{"compound": "Rh2TaMg (110)", "space_group": "P4/mmm, tetragonal", "system": "10.7 Å thick", "method": "PBEsol", "density of states within about 0.2 eV of the Fermi energy [states/eV per atom]": 0.689}
{"compound": "Zn5Ir4 (110)", "space_group": "I4/mmm, tetragonal", "system": "16.9 Å thick", "method": "PBEsol", "density of states within about 0.2 eV of the Fermi energy [states/eV per atom]": 0.760}